{"formula": "Hf₃Cl₁₀", "sg": "No. 2", "xc": "DFT-r2SCAN", "high-frequency dielectric constant": 4.07}
{"formula": "TlLaSnCl₆", "sg": "No. 143", "xc": "DFT-r2SCAN", "high-frequency dielectric constant": 4.36}
{"formula": "Li₂MgGeO₄", "sg": "No. 12", "xc": "DFT-r2SCAN", "high-frequency dielectric constant": 3.33, "lowest optical phonon frequency at Γ [cm⁻¹]": 105, "highest optical phonon frequency for q → 0 including the nonanalytic term [cm⁻¹]": 775, "lowest polar phonon frequency [cm⁻¹]": 141, "static birefringence Δn(0)": 3.02}
{"formula": "Be(N₃)Br", "sg": "No. 14", "xc": "DFT-r2SCAN", "high-frequency dielectric constant": 2.97, "lowest optical phonon frequency at Γ [cm⁻¹]": 16, "highest optical phonon frequency for q → 0 including the nonanalytic term [cm⁻¹]": 2429, "total width Δω of the hyperbolic spectral ranges [cm⁻¹]": 423, "lowest polar phonon frequency [cm⁻¹]": 191}
{"formula": "Na4Ga3Ge3O12Cl", "sg": "P-43n", "xc": "DFT-r2SCAN", "high-frequency dielectric constant": 2.50, "lowest optical phonon frequency at Γ [cm⁻¹]": 76, "highest optical phonon frequency for q → 0 including the nonanalytic term [cm⁻¹]": 877, "average frequency ω_avg of the polar lattice vibrations [cm⁻¹]": 163}
{"formula": "Cu₄SiS₄", "sg": "No. 205", "xc": "DFT-r2SCAN", "high-frequency dielectric constant": 7.35, "lowest optical phonon frequency at Γ [cm⁻¹]": 39, "highest optical phonon frequency for q → 0 including the nonanalytic term [cm⁻¹]": 512, "reciprocal effective permittivity for polarons (1/ε∞ − 1/ε0)": 0.0322}
{"formula": "LiAlF₄", "sg": "No. 82", "xc": "DFT-r2SCAN", "high-frequency dielectric constant": 1.45}
{"formula": "CsVWO₆", "sg": "No. 1", "xc": "DFT-r2SCAN", "high-frequency dielectric constant": 4.96, "lowest optic-mode frequency ω_opt,min [cm⁻¹]": 41, "highest optical phonon frequency for q → 0 including the nonanalytic term [cm⁻¹]": 971, "maximum principal-axis Born charge Z* for V [e]": 9.50, "largest principal refractive index": 2.28}
{"formula": "LiRhSe₂", "sg": "No. 164", "xc": "DFT-r2SCAN", "high-frequency dielectric constant": 15.17, "lowest optical phonon frequency at Γ [cm⁻¹]": 179, "highest optical phonon frequency for q → 0 including the nonanalytic term [cm⁻¹]": 339}
{"formula": "Ba₂ZnO₃", "sg": "No. 63", "xc": "DFT-r2SCAN", "high-frequency dielectric constant": 3.98, "lowest optical phonon frequency at Γ [cm⁻¹]": 29, "highest optical phonon frequency for q → 0 including the nonanalytic term [cm⁻¹]": 649, "average frequency ω_avg of the polar lattice vibrations [cm⁻¹]": 30}
{"formula": "AlB₂P₃O₁₂", "sg": "No. 9", "xc": "DFT-r2SCAN", "high-frequency dielectric constant": 2.11}
{"formula": "LiBeAs", "sg": "No. 129", "xc": "DFT-r2SCAN", "high-frequency dielectric constant": 8.08, "lowest optical phonon frequency at Γ [cm⁻¹]": 123, "highest optical phonon frequency for q → 0 including the nonanalytic term [cm⁻¹]": 570, "lowest polar phonon frequency [cm⁻¹]": 214, "static birefringence Δn(0)": 0.69}